DFT results

We ran r2SCAN+rVV10 on the reaction SiH4(g) → SiH3* + H* (dissociative adsorption) at the two atoms of one dimer (bare Si and bare Si) on clean silicon (001) 2×1 surface under an equibiaxial in-plane strain of −3.0% (2.22 nm² cell) (remark: not checked against measurements) and found that its adsorption energy before reaction (negative if bound) is -0.42 eV and its reaction energy (from the separated reactants to the product) is -2.21 eV.

When defect complex of an oxygen vacancy and an added nitrogen atom near the a-SiO2/a-InGaZnO4 heterointerface (model 2) (0.4 Å into the amorphous SiO2 from interface 1) is calculated with DFT (r2SCAN) (remark: one site in one model; includes a wider rearrangement of the stack; not checked against measurements), the binding energy (positive if bound) relative to a free N atom (charge 0 before and after) is 4.05 eV, the binding energy (positive if bound) relative to a free N atom (Fermi level at the VBM of amorphous InGaZnO4) is 2.56 eV, the binding energy (positive if bound) relative to a free N atom (Fermi level at mid-gap of amorphous InGaZnO4) is 4.21 eV and the binding energy (positive if bound) relative to a free N atom (Fermi level at the CBM of amorphous InGaZnO4) is 4.97 eV.

When the gas-phase ion-pair formation e⁻ + HfCl4(NMe3) → HfCl4⁻ + NMe3⁺ + e⁻ is calculated with PBE0-D3(BJ)//ωB97X-D3(BJ) (remark: not checked against measurements), the thermochemical threshold energy at 0 K is 7.46 eV.

We ran DFT (r2SCAN) on N at an interstitial site in purple gold (AuAl2) (Fm-3m) (most stable site, N next to 4 Al and 1 Au) (remark: rough, from a coarse k-mesh) and found that its relaxation volume is 6.9 Å³.